MgCoGe (space group P4/nmm), iridium incorporated on the cobalt sublattice, substitution level 1/8 by r2SCAN → a-axis lattice constant 3.887 Å, length of lattice vector c 6.125 Å, average bond length at the dopant site (4 nearest neighbors) 2.461 Å, change in cell volume per atom 1.771 %
V15Co (space group Cmmm), neutral V vacancy (site 4 of 7), 32-atom cell by HISS → density of states within about 0.4 eV of the Fermi energy 0.884 states/eV per atom
Ti₃Ru₄Zn (space group R-3m), (11-20) surface, 4.3 Å slab by PET-MAD-S 1.6 (machine-learned potential) → surface energy γ 2.58 J m⁻²
Ag₂Zn₇ (space group P-31m) by WC → density of states within about 0.4 eV of the Fermi energy 0.300 states/eV per atom
Ir2CoNi (space group I-4m2), (100) surface, 7.2 Å film by BEEF-vdW → density of states within about 0.2 eV of the Fermi energy 1.507 states/eV per atom, spin polarization P close to the Fermi level -29.75 %, maximum local spin moment 1.706 Bohr magnetons
Sc₂Ir₃Rh₃B₄ (space group P2/m), iron incorporated on the iridium sublattice (site 1 of 2), substitution level 1/6 by LDA → density of states within about 0.4 eV of the Fermi energy 0.443 states/eV per atom
Ag3Cu, (110) film, about 8 Å thick ({100} on the underlying cubic axes), with Zn for the outermost Ag by N12 → calculated band-gap energy 0.00 eV
CrGe₂F₆ (space group P-1) by BEEF-vdW → maximum local spin moment 3.736 Bohr magnetons
ZnCdSiF₈ (space group Cm) by HSE06 → volume 11.6 Å^3/atom
calcium metagermanate perovskite (space group Pnma), (001) surface, 5.3 Å slab by HISS → calculated lowest direct bandgap 4.954 eV
Mo₅B₂P (space group Fmmm), carbon incorporated on the boron sublattice, substitution level 1/8 by r2SCAN-L → density of states within about 0.4 eV of the Fermi energy 0.667 states/eV per atom
Ti₂WNi (space group P4/mmm), (110) surface, 10.9 Å slab by LDA → work function φ 4.58 eV